Relaxed structures from a DFT study of interstitial Cu in GaAlSb2 (P-4m2)

They can include metastable forms and reference structures, such as a clean host or a free molecule. Learned potentials proposed many of the starting structures, and made any amorphous part.

A periodic cell (Al12CuGa12Sb24, charge +1), relaxed in r2SCAN+rVV10:
49
Lattice="-4.3383 -8.6766 -6.1288 4.3383 -8.6766 6.1288 -8.6766 4.3383 6.1288" pbc="T T T"
Cu -3.187 -8.667 -3.872
Al -6.523 -6.504 -3.025
Sb -2.16 -13.037 -1.497
Sb -6.478 -8.675 -1.509
Sb -2.136 -8.678 -1.451
Sb -6.501 -4.333 -1.504
Sb -2.164 -4.314 -1.484
Ga -4.326 -13.015 0.027
Ga -8.646 -8.683 0.016
Ga -4.338 -8.682 0.041
Ga -8.673 -4.345 0.021
Ga -4.341 -4.341 0.028
Sb -0.028 -15.122 1.526
Sb -4.314 -10.855 1.541
Sb 0.018 -10.853 1.538
Sb -8.66 -6.518 1.531
Sb -4.313 -6.508 1.536
Sb 0.02 -6.513 1.539
Sb -8.668 -2.171 1.528
Sb -4.323 -2.171 1.533
Sb -0.023 -2.224 1.524
Al -6.492 -10.858 3.064
Al -2.152 -10.847 3.085
Al -10.81 -6.545 3.093
Al -6.488 -6.513 3.063
Al -2.152 -6.511 3.083
Al -6.497 -2.171 3.066
Al -2.18 -2.169 3.104
Al -10.812 -2.123 3.101
Sb -6.488 -13.019 4.605
Sb -6.449 -8.685 4.582
Sb -2.142 -8.678 4.612
Sb 2.153 -8.676 4.609
Sb -6.451 -4.343 4.586
Sb -2.139 -4.346 4.615
Sb -6.451 -0.002 4.59
Ga -4.306 -8.678 6.136
Ga -8.611 -8.623 6.072
Ga -4.304 -4.349 6.138
Ga -8.612 -0.061 6.082
Ga 0.005 -8.675 6.16
Ga -8.563 -4.341 6.15
Sb -4.316 -2.179 7.65
Sb -4.321 -6.514 7.654
Sb 0.01 -6.504 7.666
Al -6.481 -6.509 9.199
Al -2.162 -6.506 9.198
Al -6.477 -2.17 9.197
Ga -4.343 -4.335 12.21

A periodic cell (Al12CuGa12Sb24, charge -1), relaxed in r2SCAN+rVV10 with forces of up to 0.11 eV/Å left:
49
Lattice="-4.3383 -8.6766 -6.1288 4.3383 -8.6766 6.1288 -8.6766 4.3383 6.1288" pbc="T T T"
Al -6.512 -6.509 -3.053
Sb -2.198 -12.958 -1.586
Sb -2.194 -4.405 -1.581
Sb -6.466 -8.685 -1.521
Sb -6.477 -4.33 -1.546
Sb -2.203 -8.682 -1.438
Ga -0.045 -12.994 -0.042
Ga 0.001 -8.666 0.037
Ga -0.034 -4.385 -0.048
Ga -8.637 -4.318 0.012
Ga -4.323 -4.338 -0.009
Ga -4.338 -8.693 0.108
Ga -12.933 -4.364 0.084
Sb -0.043 -15.145 1.496
Sb 0.018 -10.856 1.501
Sb -8.675 -6.53 1.497
Sb 0.011 -6.487 1.529
Cu -10.769 -4.351 1.514
Sb -0.044 -2.265 1.504
Sb -4.337 -2.179 1.519
Sb -8.684 -2.112 1.504
Sb -4.361 -10.896 1.563
Sb -4.364 -6.477 1.552
Al -2.147 -10.844 3.045
Al -10.874 -6.395 3.003
Al -10.881 -2.291 3.006
Al 2.153 -10.863 3.092
Al -6.532 -10.844 3.075
Al -6.533 -6.497 3.086
Al -2.164 -6.489 3.056
Al 2.166 -6.504 3.098
Al -6.515 -2.165 3.051
Al -2.179 -2.186 3.082
Sb -6.476 -13.013 4.595
Sb -6.508 -8.671 4.61
Sb -2.111 -8.669 4.573
Sb 2.244 -8.688 4.607
Sb -6.529 -4.324 4.605
Sb -2.182 -4.346 4.63
Sb -6.517 0.003 4.584
Ga 0.063 -8.687 6.116
Ga -4.29 -8.638 6.101
Ga 0.011 -4.358 6.13
Ga -4.361 -4.337 6.145
Ga -4.322 -0.018 6.098
Sb -4.356 -2.167 7.65
Sb -4.361 -6.5 7.656
Sb -0.002 -6.523 7.653
Al -2.176 -6.502 9.177

A periodic cell (Al12CuGa12Sb24, atomic moments summing to 0.4 μB), relaxed in r2SCAN+rVV10:
49
Lattice="-4.3383 -8.6766 -6.1288 4.3383 -8.6766 6.1288 -8.6766 4.3383 6.1288" pbc="T T T"
Al -2.157 -10.861 -3.041
Al -6.495 -6.503 -3.02
Al -2.167 -6.492 -3.031
Sb -2.175 -13.03 -1.501
Sb -6.48 -8.676 -1.497
Sb -2.173 -8.682 -1.485
Sb -6.525 -4.335 -1.489
Sb -2.186 -4.325 -1.491
Ga -4.335 -13.024 0.037
Ga -8.662 -8.689 0.008
Ga -4.356 -4.335 0.03
Ga -4.331 -8.686 0.061
Ga -8.716 -4.339 0.067
Sb -0.006 -15.162 1.527
Sb 0.005 -10.852 1.524
Sb -8.67 -6.531 1.544
Sb -4.327 -6.499 1.549
Sb 0.009 -6.501 1.533
Sb -4.321 -2.173 1.548
Sb -0.006 -2.206 1.533
Sb -8.68 -2.147 1.547
Sb -4.326 -10.864 1.557
Cu -11.238 -4.337 1.81
Al -2.149 -10.854 3.09
Al 2.167 -10.857 3.076
Al -6.503 -10.845 3.075
Al -6.496 -6.505 3.085
Al -2.152 -6.502 3.085
Al 2.175 -6.506 3.08
Al -6.497 -2.172 3.081
Al -2.161 -2.168 3.107
Sb -6.5 -13.013 4.61
Sb -6.48 -8.678 4.608
Sb -2.133 -8.675 4.612
Sb 2.158 -8.684 4.598
Sb -6.489 -4.339 4.614
Sb -2.157 -4.343 4.632
Sb -6.494 0 4.606
Ga -8.655 -8.659 6.112
Ga -4.306 -8.667 6.136
Ga -8.644 -4.335 6.148
Ga -8.663 -0.024 6.118
Ga 0.021 -8.68 6.162
Ga -4.33 -4.345 6.155
Sb -4.335 -6.512 7.668
Sb 0.018 -6.511 7.681
Sb -4.333 -2.175 7.664
Al -2.161 -6.509 9.203
Ga -4.344 -4.345 12.242

A periodic cell (Al12CuGa12Sb24, charge +1), relaxed in r2SCAN+rVV10 with forces of up to 0.18 eV/Å left:
49
Lattice="-4.3383 -8.6766 -6.1288 4.3383 -8.6766 6.1288 -8.6766 4.3383 6.1288" pbc="T T T"
Al -2.229 -6.451 -3.098
Al -6.515 -6.49 -3.029
Sb -2.154 -13.034 -1.523
Sb -6.551 -8.674 -1.513
Sb -2.141 -8.617 -1.527
Sb -6.521 -4.335 -1.49
Sb -2.203 -4.327 -1.51
Cu -3.379 -10.796 -0.84
Ga 0.006 -13.005 0.029
Ga -4.407 -8.653 0.043
Ga 0.017 -8.689 0.034
Ga -4.357 -4.357 0.031
Ga -8.703 -4.325 0.017
Ga -0.027 -4.333 0.001
Sb -0.049 -15.19 1.509
Sb -0.021 -10.848 1.544
Sb -8.666 -6.503 1.519
Sb -0.051 -6.499 1.516
Sb -4.355 -2.186 1.545
Sb -0.027 -2.166 1.52
Sb -4.379 -10.872 1.634
Sb -4.34 -6.517 1.567
Sb -8.7 -2.176 1.551
Al -10.842 -6.486 3.013
Al 2.102 -6.529 3.04
Al -6.613 -10.84 3.103
Al -2.159 -10.842 3.117
Al 2.153 -10.836 3.08
Al -6.524 -6.511 3.092
Al -2.177 -6.516 3.109
Al -6.526 -2.162 3.083
Al -2.184 -2.163 3.081
Sb -6.529 -13.013 4.614
Sb -6.515 -8.675 4.623
Sb -2.185 -8.678 4.644
Sb 2.138 -8.667 4.611
Sb -6.519 -4.333 4.608
Sb -2.196 -4.328 4.623
Sb -6.539 0.012 4.603
Ga 4.312 -8.681 6.12
Ga -4.387 0.007 6.136
Ga -4.357 -8.687 6.164
Ga -0.012 -8.697 6.16
Ga -0.05 -4.389 6.176
Ga -4.37 -4.341 6.152
Sb -4.361 -6.508 7.66
Sb -0.004 -6.54 7.691
Sb -4.394 -2.16 7.65
Al -2.198 -6.496 9.202

A periodic cell (Al12CuGa12Sb24, charge +1), relaxed in r2SCAN+rVV10:
49
Lattice="-4.3383 -8.6766 -6.1288 4.3383 -8.6766 6.1288 -8.6766 4.3383 6.1288" pbc="T T T"
Al -2.178 -10.836 -3.062
Cu -4.33 -8.671 -3.06
Al -6.502 -6.513 -3.062
Al -2.181 -6.531 -3.07
Sb -2.191 -13.015 -1.538
Sb -6.542 -8.673 -1.488
Sb -2.134 -8.685 -1.478
Sb -6.496 -4.342 -1.532
Sb -2.196 -4.35 -1.539
Ga -4.34 -8.683 0.033
Ga -8.665 -4.339 -0.012
Ga -4.345 -4.324 0.01
Sb -0.006 -15.155 1.474
Sb -4.338 -10.864 1.524
Sb -0.001 -10.852 1.543
Sb -8.678 -6.488 1.531
Sb -4.338 -6.494 1.517
Sb -0.002 -6.509 1.544
Sb -8.683 -2.184 1.518
Sb -4.327 -2.157 1.521
Sb 0.001 -2.192 1.476
Al -6.505 -10.85 3.064
Al -2.179 -10.842 3.076
Al -6.503 -6.517 3.064
Al -2.183 -6.507 3.075
Al -6.508 -2.17 3.052
Al -2.158 -2.159 3.066
Sb -6.493 -13.013 4.599
Sb -6.488 -8.685 4.595
Sb -2.174 -8.675 4.606
Sb 2.153 -8.684 4.597
Sb -6.485 -4.338 4.581
Sb -2.153 -4.332 4.599
Sb -6.509 0.008 4.576
Ga -4.334 -8.683 6.141
Ga -0.007 -8.676 6.126
Ga -8.676 -8.604 6.065
Ga -0.001 -4.35 6.139
Ga -4.325 -4.347 6.117
Ga -8.685 -0.075 6.071
Ga -8.585 -4.34 6.178
Ga -4.419 0.001 6.19
Sb -4.331 -6.509 7.641
Sb 0.008 -6.519 7.651
Sb -4.334 -2.19 7.652
Al -6.489 -6.512 9.191
Al -2.166 -6.491 9.182
Al -6.496 -2.175 9.198
Ga -4.339 -4.333 12.221

A periodic cell (Al12CuGa12Sb24, atomic moments summing to 0.4 μB), relaxed in r2SCAN+rVV10:
49
Lattice="-4.3383 -8.6766 -6.1288 4.3383 -8.6766 6.1288 -8.6766 4.3383 6.1288" pbc="T T T"
Al -6.513 -6.481 -3.085
Sb -2.163 -13.052 -1.587
Sb -2.173 -8.72 -1.569
Sb -2.166 -4.387 -1.592
Sb -6.515 -4.297 -1.578
Sb -6.516 -8.632 -1.538
Ga -4.338 -4.37 -0.072
Ga -4.33 -8.685 -0.032
Ga -8.671 -4.349 -0.042
Cu -2.101 0.358 1.244
Sb -4.325 -10.871 1.447
Sb 0.019 -2.215 1.437
Sb 0.008 -15.196 1.455
Sb 0.001 -10.878 1.469
Sb -0.005 -6.551 1.476
Sb -8.686 -6.512 1.481
Sb -4.336 -6.507 1.47
Sb -8.681 -2.179 1.465
Sb -4.37 -2.229 1.468
Al -2.171 -2.01 2.921
Al -6.492 -10.841 2.985
Al -2.173 -10.819 3.006
Al -10.852 -6.539 3.02
Al -6.506 -6.513 3.008
Al -2.172 -6.45 3.02
Al -10.842 -2.228 3.021
Al -6.526 -2.197 3.031
Sb -6.457 -13.017 4.502
Sb -6.483 -8.685 4.536
Sb 2.171 -8.725 4.54
Sb -2.167 -8.642 4.522
Sb -2.178 -4.237 4.482
Sb -6.511 -4.361 4.566
Sb -6.488 -0.025 4.556
Ga -0.02 -4.338 6.025
Ga -8.659 -8.692 6.055
Ga -4.317 -8.682 6.073
Ga -0.022 -8.735 6.094
Ga -8.681 -4.376 6.087
Ga -4.315 -4.355 6.056
Ga -8.666 -0.068 6.063
Ga -4.341 -0.016 6.118
Sb -4.319 -6.516 7.592
Sb 0.004 -6.502 7.575
Sb -4.345 -2.206 7.602
Al -6.494 -6.564 9.13
Al -2.158 -6.541 9.145
Al -6.503 -2.205 9.144
Ga -4.277 -4.393 12.168

A periodic cell (Al12CuGa12Sb24, atomic moments summing to 0.5 μB), relaxed in r2SCAN+rVV10 with forces of up to 0.17 eV/Å left:
49
Lattice="-4.3383 -8.6766 -6.1288 4.3383 -8.6766 6.1288 -8.6766 4.3383 6.1288" pbc="T T T"
Al -2.186 -10.819 -3.043
Al -6.49 -6.423 -3.008
Al -2.174 -6.514 -2.917
Sb -2.228 -12.996 -1.529
Sb -6.495 -8.61 -1.492
Sb -6.508 -4.266 -1.46
Sb -2.181 -4.258 -1.481
Sb -2.172 -8.705 -1.444
Ga -0.04 -17.274 0.006
Ga -0.095 -12.864 0.02
Ga 0.02 -8.612 0.044
Ga -8.691 -4.251 0.049
Ga 0.006 -4.257 0.017
Ga -4.354 -12.944 0.058
Ga -8.657 -8.585 0.052
Ga -4.35 -8.621 0.066
Ga -4.337 -4.276 0.061
Sb 0.02 -6.425 1.532
Sb -0.009 -2.087 1.539
Sb 0.026 -15.093 1.562
Sb -4.338 -10.78 1.59
Sb 0.065 -10.733 1.624
Sb -4.326 -6.451 1.575
Sb -8.667 -6.42 1.578
Sb -8.689 -2.054 1.577
Sb -4.332 -2.09 1.556
Al -6.504 -10.783 3.138
Al -2.145 -10.806 3.098
Cu 2.19 -10.821 3.126
Al 2.165 -6.519 3.115
Al -6.492 -6.428 3.118
Al -2.137 -6.432 3.087
Al -6.492 -2.075 3.111
Al -2.165 -2.108 3.104
Sb 2.191 -8.735 4.555
Sb -2.056 -8.616 4.594
Sb -6.502 -4.251 4.635
Sb -2.167 -4.276 4.644
Sb -6.486 0.082 4.65
Sb -6.514 -12.957 4.65
Sb -6.481 -8.589 4.683
Ga 0.101 -8.605 6.148
Ga -4.184 -8.508 6.136
Ga -4.337 -4.243 6.171
Sb 0.029 -6.444 7.686
Sb -4.329 -2.075 7.707
Al -6.464 -8.399 7.845
Sb -4.362 -6.368 7.753
Al -2.143 -6.447 9.229

A periodic cell (Al12CuGa12Sb24, charge -1), relaxed in r2SCAN+rVV10 with forces of up to 0.11 eV/Å left:
49
Lattice="-4.3383 -8.6766 -6.1288 4.3383 -8.6766 6.1288 -8.6766 4.3383 6.1288" pbc="T T T"
Al -2.203 -6.432 -3.101
Al -2.158 -10.874 -3.005
Al -6.523 -6.556 -3.024
Sb -2.195 -8.649 -1.56
Sb -2.024 -13.035 -1.463
Sb -6.508 -8.714 -1.475
Sb -6.461 -4.376 -1.501
Sb -2.179 -4.352 -1.454
Ga -4.244 -13.042 -0.007
Ga -4.32 -8.731 0.033
Ga -0.039 -8.67 -0.022
Ga -8.654 -4.383 -0.005
Ga 0.019 -4.35 0.042
Ga -0.02 -0.073 -0.019
Ga -4.311 -4.374 0.1
Sb -0.045 -15.317 1.541
Sb -0.032 -10.815 1.519
Sb -8.684 -6.536 1.539
Sb 0.034 -6.531 1.521
Sb -8.685 -2.203 1.509
Sb -4.338 -10.896 1.551
Sb -4.347 -6.572 1.568
Sb -4.356 -2.177 1.573
Sb 0.022 -2.179 1.55
Al -6.513 -10.874 3.067
Al -2.165 -10.885 3.09
Al 2.143 -10.923 3.051
Al -6.517 -6.526 3.082
Al -2.135 -6.517 3.053
Al 2.162 -6.509 3.126
Al -6.536 -2.187 3.092
Al -2.155 -2.183 3.079
Sb -6.51 -13.042 4.606
Sb -6.445 -8.698 4.595
Sb -2.091 -8.692 4.575
Sb 2.154 -8.723 4.589
Sb -6.506 -4.359 4.624
Sb -2.099 -4.358 4.602
Sb -6.508 -0.015 4.617
Ga -4.249 -8.688 6.106
Ga -4.292 -4.336 6.122
Ga 0.026 -8.704 6.161
Ga -4.346 -0.03 6.164
Ga -8.49 -8.73 6.295
Sb -4.346 -6.498 7.647
Cu -6.282 -8.652 7.688
Sb 0.001 -6.529 7.664
Sb -4.361 -2.194 7.675
Al -2.174 -6.53 9.198

A periodic cell (Al12CuGa12Sb24, charge -1), relaxed in r2SCAN+rVV10:
49
Lattice="-4.3383 -8.6766 -6.1288 4.3383 -8.6766 6.1288 -8.6766 4.3383 6.1288" pbc="T T T"
Al -6.495 -6.511 -3.078
Al -2.209 -6.541 -3.075
Sb -2.191 -12.811 -1.666
Sb -6.451 -4.317 -1.586
Sb -2.19 -4.324 -1.569
Sb -6.46 -8.682 -1.538
Sb -2.203 -8.617 -1.42
Ga -0.073 -12.981 -0.08
Ga -4.287 -13.006 -0.043
Ga 0.006 -8.652 0.04
Ga -8.597 -4.354 -0.022
Ga -4.327 -4.317 -0.007
Ga -4.346 -8.678 0.102
Ga -12.963 -4.377 0.059
Cu -10.792 -4.108 1.376
Sb -0.02 -15.137 1.469
Sb 0.022 -10.851 1.485
Sb -8.65 -6.544 1.472
Sb -4.361 -6.463 1.547
Sb 0.018 -6.478 1.534
Sb -0.073 -2.267 1.488
Sb -4.35 -2.155 1.513
Sb -8.696 -2.142 1.501
Sb -4.357 -10.886 1.55
Al -10.874 -6.176 2.866
Al -2.141 -10.817 3.027
Al -6.526 -10.854 3.067
Al 2.151 -10.803 3.079
Al -6.527 -6.507 3.078
Al -2.163 -6.479 3.055
Al 2.173 -6.413 3.104
Al -6.522 -2.18 3.051
Al -2.193 -2.189 3.074
Sb -6.473 -13.025 4.59
Sb -6.515 -8.682 4.602
Sb -2.124 -8.658 4.579
Sb 2.224 -8.621 4.585
Sb -6.527 -4.336 4.602
Sb -2.179 -4.34 4.63
Sb -6.51 -0.007 4.577
Ga -4.31 -8.66 6.104
Ga 0.054 -8.658 6.111
Ga -4.358 -4.347 6.143
Ga -8.702 -0.05 6.079
Ga -4.309 -0.036 6.087
Sb 0.008 -6.487 7.636
Sb -4.354 -2.176 7.648
Sb -4.358 -6.51 7.653
Al -2.165 -6.513 9.168

A periodic cell (Al12CuGa12Sb24, charge +1), relaxed in r2SCAN+rVV10 with forces of up to 0.18 eV/Å left:
49
Lattice="-4.3383 -8.6766 -6.1288 4.3383 -8.6766 6.1288 -8.6766 4.3383 6.1288" pbc="T T T"
Al -6.499 -6.512 -3.061
Sb -2.167 -13.014 -1.56
Sb -2.159 -8.676 -1.558
Sb -6.505 -8.68 -1.538
Sb -6.501 -4.338 -1.537
Sb -2.161 -4.348 -1.54
Ga -4.324 -8.694 -0.041
Ga -4.327 -4.391 -0.021
Ga -8.682 -4.335 -0.033
Ga -0.098 -13.068 0.083
Sb -4.291 -10.905 1.429
Sb 0.004 -15.249 1.531
Sb 0.02 -10.837 1.493
Sb -4.334 -6.555 1.508
Sb -8.685 -6.5 1.486
Sb 0.015 -6.524 1.495
Sb -4.325 -2.258 1.54
Sb -8.675 -2.174 1.491
Sb 0.011 -2.187 1.491
Al -6.519 -10.849 3.01
Al -10.844 -6.497 3.037
Al -6.519 -6.479 3.022
Al -2.154 -6.487 3.029
Al -6.514 -2.157 3.044
Al -2.126 -10.849 3.058
Al -10.83 -2.166 3.05
Al -2.138 -2.161 3.053
Cu -4.385 -9.622 3.75
Sb -6.504 -13.007 4.563
Sb 2.177 -8.687 4.57
Sb -6.629 -8.633 4.59
Sb -2.095 -8.637 4.607
Sb -6.511 -4.326 4.569
Sb -2.172 -4.33 4.581
Sb -6.517 0.003 4.579
Ga -4.372 -8.665 6.139
Ga 0 -4.481 6.08
Ga -8.674 -4.338 6.091
Ga -4.347 -4.323 6.092
Ga -8.673 -0.02 6.113
Ga -4.346 0.018 6.092
Ga 0.081 -8.774 6.187
Sb -4.345 -6.486 7.613
Sb -4.341 -2.151 7.604
Sb -0.001 -6.58 7.663
Al -6.503 -6.525 9.18
Al -2.188 -6.514 9.174
Al -6.499 -2.176 9.172
Ga -4.329 -4.367 12.22

A periodic cell (Al12CuGa12Sb24, charge +1), relaxed in r2SCAN+rVV10 with forces of up to 0.15 eV/Å left:
49
Lattice="-4.3383 -8.6766 -6.1288 4.3383 -8.6766 6.1288 -8.6766 4.3383 6.1288" pbc="T T T"
Al -6.51 -6.5 -3.05
Al -2.175 -6.526 -3.068
Sb -2.203 -8.712 -1.557
Sb -2.177 -13.049 -1.539
Sb -6.509 -8.666 -1.516
Sb -2.178 -4.378 -1.51
Sb -6.504 -4.33 -1.524
Ga -4.329 -13.024 0.01
Ga -8.673 -8.661 0.003
Ga -4.345 -8.685 0.008
Ga -0.071 -8.63 -0.023
Ga -8.661 -4.335 0.014
Ga -4.352 -4.334 0.008
Ga -0.015 -4.324 0.015
Ga -0.014 0.003 0.015
Sb -0.011 -15.19 1.532
Sb -4.321 -10.851 1.52
Sb -0.038 -10.885 1.531
Sb -8.668 -6.505 1.523
Sb -4.329 -6.509 1.511
Sb 0.005 -6.499 1.522
Sb -8.675 -2.173 1.536
Sb -4.333 -2.179 1.54
Sb -0.009 -2.164 1.532
Al -6.494 -6.519 3.048
Al 2.196 -10.891 3.106
Al -6.483 -10.825 3.071
Al -2.198 -10.805 3.127
Al -10.841 -6.547 3.051
Al -2.169 -6.51 3.058
Al -2.169 -2.152 3.083
Al -6.505 -2.066 3.064
Sb -6.51 -4.302 4.525
Sb -6.507 -12.959 4.645
Sb -6.508 -8.657 4.609
Sb 2.16 -8.705 4.614
Sb -2.159 -8.644 4.634
Sb -2.147 -4.342 4.589
Sb -6.52 0.059 4.63
Ga -8.686 -8.71 6.109
Ga -4.345 -8.7 6.125
Ga -4.294 -4.292 6.117
Ga 0.003 -8.688 6.163
Cu -6.54 -5.263 6.97
Sb -4.289 -6.536 7.661
Sb 0.001 -6.508 7.662
Sb -4.324 -2.147 7.662
Al -6.501 -2.211 9.192
Al -2.127 -6.435 9.252

A periodic cell (Al12CuGa12Sb24, atomic moments summing to 0.4 μB), relaxed in r2SCAN+rVV10:
49
Lattice="-4.3383 -8.6766 -6.1288 4.3383 -8.6766 6.1288 -8.6766 4.3383 6.1288" pbc="T T T"
Ga -4.293 -8.683 -6.057
Al -6.535 -6.517 -3.054
Al -2.197 -10.858 -3.032
Al -2.206 -6.495 -3.029
Sb -2.186 -13.031 -1.499
Sb -6.521 -8.681 -1.517
Sb -2.2 -8.678 -1.462
Sb -6.475 -4.334 -1.545
Sb -2.178 -4.324 -1.496
Ga -0.015 -13.014 0.022
Ga -0.002 -8.671 0.036
Ga -0.009 -4.351 0.026
Ga -8.646 -4.335 -0.039
Ga -4.344 -4.335 0.026
Ga -4.388 -8.691 0.065
Sb -0.021 -15.176 1.547
Sb -4.366 -10.878 1.55
Sb -0.001 -10.847 1.535
Sb -8.682 -6.547 1.52
Sb -4.365 -6.497 1.547
Sb -4.356 -2.171 1.538
Sb -0.02 -2.196 1.549
Sb -8.69 -2.124 1.524
Sb -0.006 -6.502 1.551
Cu -10.216 -4.336 1.953
Al -6.536 -10.852 3.076
Al -2.176 -10.834 3.061
Al 2.153 -10.832 3.099
Al -6.528 -6.497 3.093
Al -2.183 -6.505 3.076
Al 2.16 -6.522 3.101
Al -6.522 -2.178 3.082
Al -2.192 -2.178 3.087
Sb -6.513 -13.016 4.616
Sb -6.536 -8.678 4.605
Sb -2.152 -8.676 4.603
Sb 2.203 -8.678 4.642
Sb -6.53 -4.336 4.622
Sb -2.194 -4.345 4.622
Sb -6.548 0.001 4.594
Ga 0.016 -8.682 6.141
Ga -4.345 -8.639 6.098
Ga -0.025 -4.352 6.144
Ga -4.361 -4.344 6.149
Ga -4.373 -0.04 6.103
Sb -4.369 -6.507 7.662
Sb -0.026 -6.513 7.663
Sb -4.364 -2.179 7.661
Al -2.195 -6.504 9.196

A periodic cell (Al12CuGa12Sb24, atomic moments summing to 0.4 μB), relaxed in r2SCAN+rVV10 with forces of up to 0.13 eV/Å left:
49
Lattice="-4.3383 -8.6766 -6.1288 4.3383 -8.6766 6.1288 -8.6766 4.3383 6.1288" pbc="T T T"
Al -2.179 -10.81 -3.063
Al -6.522 -6.473 -3.05
Al -2.181 -6.49 -3.039
Sb -2.165 -12.97 -1.523
Sb -2.178 -8.652 -1.509
Sb -6.525 -8.648 -1.527
Sb -6.546 -4.303 -1.531
Sb -2.205 -4.333 -1.511
Ga -0.091 -17.263 0.045
Ga -4.344 -12.971 -0.016
Ga -0.013 -12.941 0.03
Ga -8.695 -8.655 0.003
Ga -4.356 -8.654 0.005
Ga -0.007 -8.684 0.027
Ga -0.049 -4.37 0.03
Ga -8.711 -4.319 0.002
Ga -4.385 -4.311 0.005
Sb -4.34 -10.822 1.527
Sb -8.694 -6.488 1.514
Sb -4.36 -6.48 1.52
Sb -0.025 -2.151 1.527
Sb -8.723 -2.141 1.507
Sb -4.372 -2.139 1.519
Sb -0.006 -15.096 1.562
Sb 0.084 -10.816 1.582
Sb -0.015 -6.529 1.552
Al -6.539 -10.817 3.042
Al -2.145 -10.821 3.045
Al -6.554 -2.157 3.038
Al -6.528 -6.485 3.062
Al -2.196 -6.489 3.074
Al 2.163 -6.463 3.076
Al -2.208 -2.137 3.067
Sb -6.558 -12.971 4.61
Sb -6.554 -8.657 4.585
Sb -2.202 -8.664 4.596
Sb 2.122 -8.623 4.61
Sb -6.542 -4.313 4.586
Sb -2.178 -4.307 4.588
Sb -6.526 0.017 4.587
Cu -8.207 2.172 4.892
Ga -4.38 -8.666 6.092
Ga -0.049 -8.642 6.135
Ga -4.359 -4.314 6.083
Sb -4.321 -6.482 7.59
Sb 0.008 -6.464 7.634
Sb -4.367 -2.159 7.63
Al -2.17 -6.468 9.156
Al -6.37 -6.477 9.277

A periodic cell (Al12CuGa12Sb24, charge -1), relaxed in r2SCAN+rVV10:
49
Lattice="-4.3383 -8.6766 -6.1288 4.3383 -8.6766 6.1288 -8.6766 4.3383 6.1288" pbc="T T T"
Al -2.263 -10.855 -3.118
Al -6.587 -6.493 -3.082
Al -2.281 -6.502 -3.112
Sb -2.2 -13.022 -1.571
Sb -6.542 -8.682 -1.562
Sb -6.454 -4.325 -1.564
Sb -2.182 -4.341 -1.56
Sb -2.223 -8.685 -1.499
Ga -8.649 -4.31 -0.119
Ga -0.063 -12.976 -0.028
Ga -4.402 -8.68 0.018
Ga -0.044 -8.672 0.008
Ga -0.046 -4.399 -0.025
Ga -4.316 -4.329 -0.007
Ga -12.107 -4.361 0.675
Sb -0.11 -15.091 1.512
Sb -4.377 -10.863 1.496
Sb -0.007 -10.837 1.503
Sb -8.686 -6.547 1.467
Sb -4.372 -6.498 1.513
Sb -0.008 -6.516 1.525
Sb -0.108 -2.309 1.532
Sb -8.705 -2.101 1.486
Sb -4.382 -2.147 1.482
Cu -10.116 -4.336 1.99
Al -6.559 -10.83 2.998
Al -2.19 -10.838 3.021
Al -6.544 -6.498 3.05
Al -2.193 -6.51 3.043
Al -6.539 -2.158 3.03
Al 2.111 -10.763 3.131
Al 2.127 -6.606 3.136
Al -2.247 -2.204 3.063
Sb -6.48 -13.005 4.482
Sb -6.564 -8.681 4.563
Sb -2.162 -8.682 4.571
Sb -2.225 -4.359 4.609
Sb -6.562 -4.325 4.575
Sb -6.57 0.018 4.555
Sb 2.405 -8.689 4.742
Ga 0.093 -8.686 6.013
Ga -4.372 -8.632 6.052
Ga -4.394 -4.35 6.129
Ga -0.02 -4.358 6.102
Ga -4.399 -0.043 6.058
Sb -4.432 -6.517 7.638
Sb -0.052 -6.545 7.6
Sb -4.417 -2.169 7.631
Al -2.221 -6.509 9.115

A periodic cell (Al12CuGa12Sb24, charge -1), relaxed in r2SCAN+rVV10 with forces of up to 0.17 eV/Å left:
49
Lattice="-4.3383 -8.6766 -6.1288 4.3383 -8.6766 6.1288 -8.6766 4.3383 6.1288" pbc="T T T"
Ga -4.38 -8.642 -6.074
Al -2.195 -10.788 -2.952
Al -6.533 -6.476 -3.028
Al -2.182 -6.538 -2.948
Sb -2.198 -13.021 -1.506
Sb -6.453 -8.65 -1.502
Sb -2.216 -4.293 -1.525
Sb -1.957 -8.667 -1.371
Sb -6.561 -4.336 -1.448
Ga -0.043 -13.068 0.019
Ga -4.235 -8.661 -0.002
Ga -8.668 -8.63 -0.007
Ga -4.361 -4.337 0.043
Ga -0.061 -4.282 0.015
Ga -4.331 -12.989 0.05
Ga -8.738 -4.328 0.062
Sb 0.02 -2.138 1.549
Sb -0.003 -15.169 1.593
Sb -0.092 -10.97 1.584
Sb -4.374 -10.817 1.552
Sb -8.745 -6.5 1.562
Sb -4.374 -6.51 1.552
Sb -0.079 -6.41 1.565
Sb -4.375 -2.188 1.589
Sb -8.737 -2.146 1.554
Al 2.107 -10.784 3.046
Al -2.233 -10.855 3.134
Al -6.555 -10.833 3.075
Al -6.549 -6.495 3.061
Al -2.221 -6.487 3.114
Al 2.084 -6.533 3.076
Al -6.558 -2.14 3.079
Al -2.159 -2.126 3.069
Sb -6.559 -12.988 4.633
Sb -6.561 -8.661 4.606
Sb -2.17 -8.664 4.644
Sb -6.462 -4.315 4.573
Sb -2.113 -4.299 4.599
Sb -6.547 0.023 4.63
Sb 2.1 -8.671 4.673
Ga -4.374 -8.681 6.12
Ga -4.28 -4.293 6.094
Ga -0.021 -8.672 6.243
Ga -8.368 -4.352 6.425
Sb -4.38 -6.498 7.639
Sb -0.051 -6.468 7.712
Sb -4.399 -2.108 7.662
Cu -6.193 -4.28 7.818
Al -2.234 -6.477 9.233
